DFT results

compound  space group  case  method  remark  result
monoclinic Mg2BrCl3  C2/m  -  SevenNet-l3i5+D3(BJ) (machine-learned potential)  -  volume per atom 23.5 A^3/atom
monoclinic Mo3ReS4Te4  Pm  -  r²SCAN+rVV10  doubtful: it includes the strain energy of another functional's geometry  ΔEf -0.52 eV per atom
TiVGe2Si2  F222  neutral V vacancy, 36-atom cell, from the pure elements  PET-OMat-S (machine-learned potential)  -  ΔEf 2.79 eV
trigonal Sn3CGe2  P3m1  neutral tin vacancy defect (next to 1 C), 24-site supercell, all Δμ = 0 relative to the elemental phases  PBEsol  -  ΔEf 1.80 eV
trigonal TaWS3Te  P3m1  neutral sulfur self-interstitial, 24-site supercell, all Δμ = 0 relative to the elemental phases  PET-OMat-S (machine-learned potential)  doubtful: it includes the strain energy of another functional's geometry  ΔEf 3.36 eV
orthorhombic In2AsSb(100) surface  Pmn21  9.1 Å thick film  HSEsol  -  ionisation energy 5.19 eV
trigonal W2S3Se  P3m1  neutral interstitial oxygen, 24 atoms/cell  HSE06  -  calculated largest energy gap near the Fermi level 1.245 eV; calculated energy gap between occupied and unoccupied states 1.245 eV
rhombohedral B2NP(11-20) surface  R3m  8.7 Å thick film  PET-OMAD-S (machine-learned potential)  -  surface energy per unit area 0.71 J m-2
In2Ga2Se3Te  -  sheet  PBEsol  -  lattice parameter along the a axis 3.927 Å; unit-cell edge length b 6.814 Å; height difference Δz between the highest and lowest atoms 5.299 Å
rhombohedral MgScGaO4  R3m  -  LDA  doubtful: it includes the strain energy of another functional's geometry  ΔEf -3.04 eV per atom
P4Se5S  Cm  -  PBE+D3(BJ)  -  mass density 4.437 g/cm³; mean nearest-neighbour distance 2.356 Å; lattice parameter along the a axis 12.91 Å; unit-cell edge length b 3.540 Å; lattice constant c 9.034 Å; conventional unit cell angle β 93.31 °
Pt4GeSi  C2/m  (010) surface, 6.0 Å film  r2SCAN  -  density of states N(E) averaged over approximately EF ± 0.2 eV 0.318 states/eV per atom
CaBr2 (calcium bromide)  -  neutral bromine vacancy defect in a sheet, 36 atoms/cell  r2SCAN  -  height difference Δz between the highest and lowest atoms 3.217 Å; mean outward NN displacement Δr around the defect -0.024 Å; maximum atomic displacement in the host lattice 0.109 Å
rhombohedral GaAlO3(0001) surface  R-3  13.4 Å thick film  WC  -  ionisation energy 6.67 eV
Pb2SnSe3  Immm  (100) surface, 4.3 Å film  r2SCAN  -  mean nearest-neighbour distance 2.778 Å; geometric slab thickness excluding atomic radii 2.095 Å; shortest interatomic contact 2.732 Å
La2Si3N4O3  P-421m  (100) surface, 11.7 Å film  PBEsol  -  surface energy per unit area 2.29 J m-2